At the r2SCAN ΔSCF level, an O atom (neighbours Ga at 1.84 Å (which has 4 O), Ga at 1.84 Å (4 O), Ga at 1.89 Å (5 O)) in amorphous In-Ga oxide (In:Ga = 1:2) (defect-free, quenched sample 3) (remark: not checked against measurements; a learned potential made the glass) shows a core-level O 1s binding-energy shift (relative to its element's mean in the defect-free film) of 1.11 eV.
According to PBEsol ΔSCF on r2SCAN geometries, the Ca_{Y}–Al_{Y} complex in C-type Y₂O₃ (charge -1, on the Y site with 6 O at 2.25 to 2.33 Å, atom: O with 1 Al at 1.85 Å, 2 Y at 2.38 to 2.40 Å and 1 Ca at 2.57 Å, 1.8 Å from the defect) (remark: such values missed their lab check) has a core-level O 1s binding-energy shift (relative to the perfect crystal) of -0.31 eV.
According to PBEsol ΔSCF on HSE06 geometries, an O atom (bonded to 4 Al at 1.81 to 2.04 Å; 4.4 Å from the defect's centre; 4.1 Å into the amorphous Al2O3 from the interface) at an O vacancy (charge +2; 3.1 Å into the amorphous Al2O3 from the interface) in a stack of all-amorphous HfO₂-on-Al₂O₃ stack (remark: atoms' shifts narrowly missed their lab check; one small model of the interface; atoms move off their sites; the defect has rebonded away from its first site) has a core-level O 1s binding-energy shift (relative to the mean line inside the amorphous Al2O3 without the defect) of 1.46 eV, an initial-state part of the O 1s shift (relative to the mean line inside the amorphous Al2O3 without the defect) of 1.43 eV and a final-state (screening) part of the O 1s shift (relative to the mean line inside the amorphous Al2O3 without the defect) of 0.03 eV.
According to HSE06 ΔSCF on r2SCAN+rVV10 geometries, an O atom (in CH3O; bonded to C, and to Ge of the surface) of the adsorbed product of the step MeOH → OMe* + H* (MeOH dissociates at a bond to H) on p(2×2) asymmetric-dimer reconstruction of clean Ge(100) (coverage 0.78 × 10¹⁴ cm⁻²) (remark: not checked against measurements; the product may have lower forms) has a core-level O 1s binding-energy shift (relative to O bonded to H and C in gaseous MeOH) of -3.37 eV.
At the HSE06 ΔSCF on r2SCAN geometries level, an O atom (neighbours Ga at 1.86 Å (which has 4 O), Zn at 1.93 Å (4 O), Ga at 1.96 Å (5 O); 3.63 Å from the defect) at an O vacancy holding one H (charge -1; as H on metal; the missing O was bonded to 2 Ga and 1 Zn; nearest metals Ga at 1.2 Å, Ga at 1.7 Å, Zn at 2.7 Å, Ga at 3.5 Å and Zn at 3.6 Å) in gallium zinc oxide (amorphous, 1 Ga per 1 Zn) (remark: not checked against measurements; a learned potential made the glass; metals trap two of the electrons; without the cell's charged background, about 0.2 eV higher per unit of positive charge) shows a core-level O 1s binding-energy shift (relative to its element's mean in the defect-free film) of -0.01 eV.
According to r2SCAN ΔSCF on r2SCAN+rVV10 geometries, an O atom (in C4H10AlO; bonded to C and Al; accepting an H bond from O) of the adsorbed product of the step O-H* + AlMe2(OiPr) → O-AlMe(OiPr)* + CH4 on hydroxylated anatase TiO₂(001) surface (4.7 terminal OH/nm²) (coverage 0.78 × 10¹⁴ cm⁻²) (remark: not checked against measurements; the real surface's full reconstruction is left out; the product may have lower forms) has a core-level O 1s binding-energy shift (relative to O bonded to C and Al in gaseous AlMe2(OiPr)) of 0.11 eV, an initial-state part of the O 1s shift (relative to O bonded to C and Al in gaseous AlMe2(OiPr)) of 1.30 eV and a final-state (screening) part of the O 1s shift (relative to O bonded to C and Al in gaseous AlMe2(OiPr)) of -1.19 eV.
According to PBEsol ΔSCF on HSE06 geometries, an O atom (bonded to 1 H at 1.02 Å, 1 Si at 1.67 Å and 1 In at 2.20 Å; bonded to the added H; 1.7 Å into the amorphous SiO2 from the interface) at an O vacancy with added H (charge +1; 1.3 Å into the amorphous SiO2 from the interface) in a stack of all-amorphous SiO₂-on-InGaZnO₄ stack (remark: atoms' shifts narrowly missed their lab check; one small model of the interface; includes a wider rearrangement of the stack; atoms move off their sites; the passivant doesn't stay bonded at the defect; a lower structure may be missing; includes this model's interface dipole) has a core-level O 1s binding-energy shift (relative to the mean line inside the amorphous InGaZnO4 without the defect) of 2.26 eV, an initial-state part of the O 1s shift (relative to the mean line inside the amorphous InGaZnO4 without the defect) of 0.90 eV and a final-state (screening) part of the O 1s shift (relative to the mean line inside the amorphous InGaZnO4 without the defect) of 1.36 eV.
At the r2SCAN ΔSCF level, the Zr_{Sc}–Al_{Sc} complex in cubic Sc₂O₃ [Ia3̄, cubic] (charge +1, on the Sc site with 6 O at 2.12 Å and the Sc site with 6 O at 2.08 to 2.16 Å, atom: O with 1 Al at 2.01 Å, 1 Zr at 2.08 Å and 2 Sc at 2.20 Å, 2.0 Å from the defect) (remark: such values missed their lab check) shows a core-level O 1s binding-energy shift (relative to the perfect crystal) of 0.55 eV, an initial-state part of the O 1s shift (relative to the perfect crystal) of 0.45 eV and a final-state (screening) part of the O 1s shift (relative to the perfect crystal) of 0.10 eV.
At the HSE06 ΔSCF on r2SCAN geometries level, an O atom (neighbours In at 2.13 Å (which has 5 O), In at 2.17 Å (6 O), In at 2.33 Å (4 O), In at 2.33 Å (6 O); 2.11 Å from the defect) at an O vacancy holding one H (charge -1; as H on metal; the missing O was bonded to 3 In and 1 Ga; nearest metals In at 1.9 Å, In at 2.0 Å, Ga at 2.1 Å, In at 2.7 Å and Ga at 3.7 Å) in indium gallium oxide (amorphous, 3 In per 1 Ga) (remark: not checked against measurements; a learned potential made the glass; it may ionize in a larger cell; metals trap two of the electrons, and in HSE06 such forms are almost never as stable as charge +1; without the cell's charged background, about 0.2 eV higher per unit of positive charge) shows a core-level O 1s binding-energy shift (relative to its element's mean in the defect-free film) of -0.28 eV.
At the HSE06 ΔSCF level, an O atom (bonded to 2 Si at 1.62 to 1.69 Å with an angle of 140°; 3.4 Å from the defect's centre; 1.0 Å into the amorphous SiO2 from the Si/SiO2 interface at the channel's upper face) at a Si dangling bond (backed by three Si) (charge -1; 0.2 Å into the Si from the Si/SiO2 interface at the channel's upper face) in a stack of Hf₀.₅Zr₀.₅O₂/SiO₂ bilayer on (001) silicon (remark: atoms' shifts narrowly missed their lab check; one small model of the interface) shows a core-level O 1s binding-energy shift (relative to the mean line inside the amorphous SiO2 on the channel's upper face without the defect) of -1.23 eV.
According to r2SCAN ΔSCF on r2SCAN+rVV10 geometries, an O atom (bonded to H and P; one of 2 alike) of intact adsorbed BuPO3H2 on bare Cu(111) (coverage 0.67 per nm²) (remark: not checked against measurements) has a core-level O 1s binding-energy shift (relative to O bonded to H and P in gaseous BuPO3H2, after adding the adsorbate-free surface's work function) of -1.59 eV, an initial-state part of the O 1s shift (relative to O bonded to H and P in gaseous BuPO3H2, after adding the adsorbate-free surface's work function) of 0.95 eV and a final-state (screening) part of the O 1s shift (relative to O bonded to H and P in gaseous BuPO3H2, after adding the adsorbate-free surface's work function) of -2.54 eV.
At the HSE06 ΔSCF on r2SCAN geometries level, the O_{N}–Cd_{Ga} complex in hexagonal GaN (charge 0, atom: O with 3 Ga at 1.95 to 1.97 Å and 1 Cd at 2.28 Å, part of the defect) (remark: such values missed their lab check) shows a core-level O 1s binding-energy shift (relative to O on N's site at charge +1) of -0.78 eV.
According to PBEsol ΔSCF on r2SCAN geometries, the Y_{Hf}–Sc_{Hf} complex in monoclinic HfO₂ [P2₁/c, monoclinic] (charge 0, atom: O with 1 O at 1.49 Å, 1 Sc at 2.11 Å and 1 Hf at 2.21 Å, 2.1 Å from the defect) (remark: such values missed their lab check; less sure, as charge may have moved towards the hole) has a core-level O 1s binding-energy shift (relative to the same site in the perfect crystal) of 2.28 eV and a core-level O 1s binding-energy shift (relative to the mean over O's sites in the perfect crystal) of 2.04 eV.
At the r2SCAN ΔSCF on HSE06 geometries level, an O atom (bonded to 1 N at 1.31 Å and 2 In at 2.26 to 2.34 Å; bonded to the added N; 1.7 Å into the amorphous In2O3 from the interface) at an O vacancy with 2 N in place of 2 O beside it (charge +5; spin moment 1 μB; 0.7 Å into the amorphous In2O3 from the interface) in a stack of amorphous HfO2 on amorphous In2O3 (remark: atoms' shifts narrowly missed their lab check; one small model of the interface; the mean of any spin-split line; includes a wider rearrangement of the stack; an unsure alignment; atoms move off their sites; the defect has rebonded away from its first site) shows a core-level O 1s binding-energy shift (relative to the mean line inside the amorphous In2O3 without the defect) of 2.32 eV.
According to HSE06 ΔSCF, an O atom (bonded to 2 Si at 1.62 Å with an angle of 124°; 3.3 Å from the defect's centre; 5.0 Å into the amorphous SiO2 from the other interface) at an O vacancy (charge 0; 5.2 Å into the amorphous SiO2 from the interface) in a stack of SiO₂-covered Si(001) (model #2) (remark: atoms' shifts narrowly missed their lab check; one small model of the interface) has a core-level O 1s binding-energy shift (relative to the mean line inside the amorphous SiO2 without the defect) of 0.03 eV.
At the HSE06 ΔSCF on r2SCAN geometries level, an O atom (neighbours Ga at 1.81 Å (which has 4 O), Ga at 1.84 Å (4 O), Ga at 2.03 Å (5 O)) in Ga₂O₃ in the amorphous state (sample 7, generated by quenching, no defect introduced) (remark: not checked against measurements; a learned potential made the glass) shows a core-level O 1s binding-energy shift (relative to its element's mean in the defect-free film) of 0.49 eV.